formula; symmetry; theory; static permittivity εs in the screened Coulomb potential of a point charge
monoclinic Ba2CaP2; P21/c, no. 14; r²SCAN+rVV10; 16.8
cubic CsK2Sb; -; r²SCAN+rVV10; 13.3
monoclinic N3Sr2Ta; C2/c, no. 15; DFT (r2SCAN); 14.1
corundum-type Mg4O9Ta2; -; DFT (r2SCAN); 11.8